First-principles data

Formula & System & Functional & Remark & Result \\
\hline
rearranged form of amorphous HfO2 with F, then modified (added HF: 0.8 per nm²) & recoil ejection of H from the surface, kick along the outward normal to the H atom, which has 1 H-O bond to the surface and lies 2.64 Å below the highest atom, 1.19 nm² cell at 0 K & r²SCAN molecular dynamics & not checked against measurements; a learned potential made the glass & critical recoil energy 7.75 eV; threshold recoil energy as a multiple of the removal energy without relaxation 1.42 \\
Mo(110), with half a layer of O in threefold hollows (2×1), then modified (added F: 3.6 per nm²) & recoil ejection of F from the surface, outermost surface F, 3-fold coordinated to Mo, kicked straight out along the normal, lateral cell area 1.12 nm², 0 K & r²SCAN molecular dynamics & this method missed its lab check on differences between elements' cohesive energies & critical recoil energy 5.13 eV; threshold recoil energy as a multiple of the removal energy without relaxation 1.04 \\
initially bare Ge(100), with buckled dimers (p(2×2)), then modified (added F: 9.4 per nm²) & recoil ejection of GeF from the surface, kick along the outward normal to the group GeF as a whole, which has 2 Ge-Ge and 2 Ge-F bonds to the surface and whose Ge lies 1.73 Å below the highest atom, 1.28 nm² cell at 0 K & r²SCAN molecular dynamics & this method missed its lab check on differences between elements' cohesive energies; the threshold for a recoil of one of its atoms alone could be quite different & critical recoil energy 5.72 eV; threshold recoil energy as a multiple of the removal energy without relaxation 1.10 \\
initially bare TiN(100), then modified (added O: 8.4 per nm²) & recoil ejection of TiO from the surface, kick along the outward normal to the group TiO as a whole with ligands that it shared with its neighbours, which has 5 Ti-N and 1 O-Ti bonds to the surface and whose Ti lies 1.80 Å below the highest atom, 0.71 nm² cell at 0 K & r²SCAN molecular dynamics & not checked against measurements; it probably has to squeeze past another atom; a weaker kick sends it skimming sideways, and might free it in the end; the threshold for a recoil of one of its atoms alone could be quite different & critical recoil energy 13.4 eV; threshold recoil energy as a multiple of the removal energy without relaxation 1.31 \\
surface formed when 8.5 Cl atoms per nm² are added to clean Si(100) with p(2×2) dimer buckling & recoil ejection of Cl from the surface, chlorine at the very top of the slab, attached through 1 Cl–Si bond, recoiling perpendicularly outward, 0 K, 1.18 nm² cell & r²SCAN molecular dynamics & this method missed its lab check on differences between elements' cohesive energies; may be off, as the trajectory didn't conserve energy well & recoil ejection threshold for Cl leaving as Cl$_{3}$Si 4.30 eV \\
H-terminated Si$_{0.5}$Ge$_{0.5}$(100)-(2×1) (one H per dimer atom) after addition of 3.3 HCl per nm² & recoil ejection of H from the surface, H recoil perpendicular to and away from the surface, site 2.10 Å below the outermost atom, 1 H–Ge surface bond, cell area 1.22 nm², 0 K & r²SCAN molecular dynamics & not checked against measurements & critical recoil energy 3.25 eV; threshold recoil energy as a multiple of the removal energy without relaxation 1.02 \\